First-principles data

r2SCAN predicts that CaGeF (space group R-3m) has a heat of formation of -2.35 eV atom⁻¹.
r²SCAN+U+rVV10 predicts that serpentine Co₃Si₂O₅(OH)₄ (space group P31m) has a heat of formation of -1.83 eV atom⁻¹.